DFT results

We ran r2SCAN on amorphous Al56Si34Ge10 oxide (remark: a learned potential made the glass) and found that its εs is 6.622.
We ran r2SCAN on amorphous Si52Na31Ti17 oxide (remark: a learned potential made the glass) and found that its εs is 6.538.
We ran r2SCAN on melt-quenched amorphous SiBOxNy (Si:B = 54:46, O:N = 61:39) (remark: a learned potential made the glass) and found that its εs is 4.821.
When amorphous Sn41Zn40Al19 oxide is calculated with r2SCAN (remark: a learned potential made the glass), the εs is 13.973.
We ran r2SCAN on melt-quenched amorphous Zn0.33Ga0.31Sn0.24In0.12O1.455 (remark: a learned potential made the glass) and found that its εs is 14.106.
When melt-quenched amorphous Zn0.61Sn0.21In0.18O1.3 is calculated with r2SCAN (remark: a learned potential made the glass), the εs is 14.544.
We ran r2SCAN on amorphous Ge10P5Se78Te7 (remark: a learned potential made the glass) and found that its εs is 10.404.
When melt-quenched amorphous Nb0.35Ta0.24Ti0.16Te0.25O2.295 is calculated with r2SCAN (remark: a learned potential made the glass), the εs is 22.008.
We ran r2SCAN on melt-quenched amorphous Si–B–H (27 at.% Si, 36 at.% B and 37 at.% H, 2.069 g/cm3) (remark: a learned potential made the glass) and found that its εs is 12.717.
When melt-quenched amorphous Sb0.38Te0.24Se0.14S0.24 is calculated with r2SCAN+rVV10 (remark: a learned potential made the glass), the ε(0) is 35.9.
We ran r2SCAN on melt-quenched amorphous Y0.7Zr0.19Si0.11O1.65 (remark: a learned potential made the glass) and found that its εs is 19.766.
When melt-quenched amorphous Hf0.9Zr0.1O2 is calculated with r2SCAN (remark: a learned potential made the glass), the εs is 22.156.
When melt-quenched amorphous Zn0.52In0.48O1.24 is calculated with r2SCAN (remark: a learned potential made the glass), the εs is 14.860.
We ran r2SCAN on melt-quenched amorphous Hf0.55Y0.4Ba0.05O1.75 (remark: a learned potential made the glass) and found that its εs is 17.803.
When melt-quenched amorphous Si0.4Al0.33Hf0.27O1.835 is calculated with r2SCAN (remark: a learned potential made the glass), the εs is 7.720.
When melt-quenched amorphous Ta0.88Zr0.12O2.44 is calculated with r2SCAN (remark: a learned potential made the glass), the εs is 19.370.